Computed values

At the rev-vdW-DF2 level, Pt(CH2CHCH2)2 on the Si-terminated PtSi(011) surface (axes b < a < c) with a precoverage of 15.8 Si per nm² (supercell area of 1.58 nm²) (remark: the surface itself rearranges; the search may have missed a lower arrangement of the layer) shows a net Bader charge of the adsorbate of -1.42 e, a change in work function due to adsorption of -0.44 eV and a highest harmonic vibrational frequency of the adsorbate of 3126 1/cm.
At the rev-vdW-DF2 level, atomic H adsorbed on Al/Rh-terminated RhAl(110) precovered with 5.9 Al(CH3) per nm² (1.01 nm² cell) shows a net Bader charge of the adsorbate of -0.28 e, a change in work function due to adsorption of -0.08 eV and a highest harmonic vibrational frequency of the adsorbate of 1072 1/cm.
According to rev-vdW-DF2, Ru(acac)(CO)2 adsorbed on Al/Ru-terminated RuAl(110) (acac: acetylacetonate) has a net Bader charge of the adsorbate of -1.32 e, a ΔΦ (after minus before adsorption) at one adsorbate per 1.77 nm² of 0.04 eV and a highest harmonic vibrational frequency of the adsorbate of 3047 1/cm.
At the rev-vdW-DF2 level, CO-precovered Ru(0001) (5.9 CO per nm²) with adsorbed CH3 (supercell area of 1.02 nm²) shows a net Bader charge of the adsorbate of -0.24 e, a change in work function due to adsorption of -0.21 eV and a highest harmonic vibrational frequency of the adsorbate of 2804 1/cm.
At the rev-vdW-DF2 level, atomic H adsorbed on Si-terminated NbSi2(10-12) precovered with 16.3 F per nm² (1.53 nm² cell) (remark: the surface itself rearranges; an adsorbed state may be short-lived; the layer has a lower arrangement that the search missed; may include a further rebuilding of the surface) shows a net Bader charge of the adsorbate of -0.40 e, a change in work function due to adsorption of -0.02 eV and a highest harmonic vibrational frequency of the adsorbate of 1513 1/cm.
According to rev-vdW-DF2, CH2CHCH on the Al/Cu-terminated (101) facet of the θ phase of CuAl2 has a net Bader charge of the adsorbate of -1.36 e, a ΔΦ (after minus before adsorption) at one adsorbate per 1.41 nm² of -0.15 eV and a highest harmonic vibrational frequency of the adsorbate of 3009 1/cm.
According to r2SCAN+rVV10, OH on a graphite(0001) slab (molecular adsorption, coverage 0.77 nm⁻²) has a net Bader charge of the adsorbate of -0.46 e, an adsorbate-induced work function change of 0.34 eV and an unsigned net spin moment of the adsorbate by Hirshfeld population analysis of 0.02 μ_B.
According to rev-vdW-DF2, atomic hydrogen adsorbed on iridium (111) with PF3 preadsorbed at 2.9 per nm² (supercell area of 1.03 nm²) has a net Bader charge of the adsorbate of -0.06 e, a change in work function due to adsorption of -0.01 eV and a highest harmonic vibrational frequency of the adsorbate of 2119 1/cm.